## NbW8 (I4/mmm), (100) surface plane, 19.0 Å thick film
HSE12 results
remark: doubtful: it includes the strain energy of another functional's geometry
γ_surf: 4.75 J m-2

## Y5GeTe4 (I4/m), (001) surface plane, 12.0 Å thick film
DFT (LDA) results
remark: doubtful: it includes the strain energy of another functional's geometry
γ_surf: 0.65 J m-2